Q: What does DFT-PBEsol give for a neutral Nb-on-Ru antisite (site 1 of 2) in TiRu₂NbO₈ (Cmm2) (24-atom cell)?
A: The mean outward shift of the defect site's first shell of neighbours is 0.021 Å and the largest shift of a host atom is 0.239 Å.

Task: estimate the PET-OMat-S (machine-learned potential) result for a (110)-oriented zinc blende Si₀.₅Ge₀.₅ surface (5.9 Å film, hydrogen-capped).
Answer: surface energy relative to the bulk and H2 molecules 0.150 J/m²

Q: What does DFT-PBEsol give for a (112̄0)-oriented ordered GaP₀.₂As₀.₄Sb₀.₄ surface (R3m) (8.2 Å film)?
A: The mean distance to the nearest neighbour is 2.452 Å, the distance between the film's outermost nuclei is 7.258 Å and the shortest distance between two atoms is 2.328 Å.

Q: What does DFT-PBEsol give for Ga replacing Si in MnP-type NiSi (1 in 16)?
A: The substitution energy is 0.36 eV.

Task: estimate the DFT-r2SCAN result for Te replacing I in a sheet of NbS₂I₂ (25% Te).
Answer: ionization energy 5.63 eV

Task: estimate the DFT-PBEsol result for HfMoN₂ (P6̄m2).
Answer: density of states within about 0.4 eV of the Fermi level 0.558 states/eV per atom

Q: What does DFT-r2SCAN give for the neutral Co vacancy (next to 2 Co, 2 Pt and 6 Si) in Co₂PtPdSi₄ (Pm) (32-atom cell)?
A: The density of states within about 0.4 eV of the Fermi level is 0.279 states/eV per atom.

Task: estimate the HSE06@PBE result for the neutral Cd self-interstitial in Cd₃SSe₂ (I4̄m2) (30-atom cell).
Answer: calculated widest gap near the Fermi level 0.856 eV and calculated gap between filled and empty levels 0.854 eV